Computed values

SCAN+rVV10 gives CaScPt$_{2}$Ga$_{2}$ in P-3m1, #164 a N(E) within ~0.2 eV of E$_{F}$ of 0.520 states/eV per atom.
DFT (PBEsol) gives Ti$_{2}$NbN$_{3}$ in Immm, #71 a N(E) within ~0.2 eV of E$_{F}$ of 0.405 states/eV per atom, a polycrystalline shear modulus in the Voigt-Reuss-Hill approximation of 186.0 GPa, a VRH Young's modulus of 465.6 GPa, a ħω_p (directional average) of 7.604 eV, a directionally averaged resistivity–mean free path product of 6.319 10⁻¹⁶ Ω m² and a Poisson's ratio from the Hill-averaged bulk and shear moduli of 0.251.
optB86b-vdW gives Cd$_{5}$Zn in P-6m2, #187 (in the Mg$_{5}$Zn lattice) a N(E) within ~0.2 eV of E$_{F}$ of 0.384 states/eV per atom.
GFN1-xTB (tight binding) predicts that anti-CdI2-type dititanium monoxide in P-3m1, #164 (uniaxially strained by +2% along [1-100]) has a N(E) within ~0.2 eV of E$_{F}$ of 2.296 states/eV per atom, an avg. Fermi velocity v$_{F}$ of 0.802 10⁵ m/s, a ΔE vs. the undeformed cell of 2.721 meV atom⁻¹ and a uniaxial normal stress (compression negative) of 3.368 GPa.
LDA (VWN) predicts that Li$_{5}$Cd$_{4}$ in P-3m1, #164 has a N(E) within ~0.2 eV of E$_{F}$ of 0.377 states/eV per atom.
r2SCAN+SOC gives Hf$_{3}$NbCN$_{3}$ in Pm-3m, #221 a N(E) within ~0.2 eV of E$_{F}$ of 0.327 states/eV per atom.
optB88-vdW gives Pt2CuAl in P4/mmm a N(E) within ~0.2 eV of E$_{F}$ of 0.194 states/eV per atom and an avg. Fermi velocity v$_{F}$ of 6.077 10⁵ m/s.
HSE06 hybrid DFT predicts that Ba$_{2}$SbBr in P4/mmm, #123 (in the Sr$_{2}$SbBr lattice) has a N(E) within ~0.2 eV of E$_{F}$ of 0.052 states/eV per atom.
r2SCAN meta-GGA gives YScZnAg in P4mm a N(E) within ~0.2 eV of E$_{F}$ of 0.770 states/eV per atom, an avg. Fermi velocity v$_{F}$ of 3.258 10⁵ m/s, a ħω_p (directional average) of 3.553 eV, an intraband plasma frequency ω$_{p}$ (E ∥ ab) of 3.984 eV, an unscreened plasma frequency along c of 2.476 eV and a directionally averaged resistivity–mean free path product of 15.40 10⁻¹⁶ Ω m².
MS1 predicts that NbAuB in P-62m, #189 has a N(E) within ~0.2 eV of E$_{F}$ of 0.693 states/eV per atom.
MS-PBEl predicts that TiTaMo$_{2}$ in Pmmm, #47 has a N(E) within ~0.2 eV of E$_{F}$ of 1.146 states/eV per atom and an avg. Fermi velocity v$_{F}$ of 4.666 10⁵ m/s.
r2SCAN+SOC predicts that TiZrGe$_{2}$Si$_{2}$ in F222, #22 has a N(E) within ~0.2 eV of E$_{F}$ of 0.340 states/eV per atom.